Calculated properties

VCrPt6 [P4/mmm] | HSE06 hybrid DFT | magnetization M 0.48 μB/atom
tetragonal Al₈Cu₄Np [I4/mmm, No. 139], under biaxial strain of +4.5% in the (001) plane, other dimensions fixed | DFT (PBEsol) (remark: doubtful) | magnetization M 0.33 μB/atom
rhombohedral CrMo₂Zr₂C₅ [R3m, No. 160], +1% uniaxial strain parallel to [0001] | r2SCAN meta-GGA | magnetization M 0.21 μB/atom
trigonal RuSrTeO₆ [P312, No. 149], (0001)-plane biaxial strain: -2.25% | DFT-LDA | magnetization M 0.22 μB/atom
orthorhombic Ni₅Fe₂Co [Cmmm, No. 65] | r2SCAN meta-GGA | magnetization M 1.38 μB/atom
hexagonal NiPt₃ [P6₃/mmc, No. 194], at 8 gigapascals | PBEsol+SOC | magnetization M 0.19 μB/atom
tetragonal Mn₂NbHf [P4/mmm, No. 123] | PBEsol+SOC | magnetization M 0.09 μB/atom
tetragonal MnMgSe₂ [P4̄m2, No. 115], at 3 gigapascals | HSE06 hybrid DFT | magnetization M 1.25 μB/atom